crystal & space group & system & theory & remark & work function [eV] \\
\hline
cubic Al$_{2}$FeMn(110) & Fm$\bar{3}$m & 8.2 Å thin film & HSE06 & doubtful & 4.64 \\
Fe$_{2}$Ti$_{4}$As$_{3}$ & - & (010)-oriented film, film thickness ca. 11 Å, Miller–Bravais indices {10-10} in the hexagonal parent, Nb substitution at the outermost Ti positions & r2SCAN & - & 4.02 \\
monoclinic In$_{5}$Ir$_{2}$(001) & C2/c & 3.8 Å thin film & LDA & - & 4.08 \\
tetragonal SnRh$_{4}$Sc$_{5}$(110) & P4/mmm & 4.4 Å thin film & HSE06 & - & 3.64 \\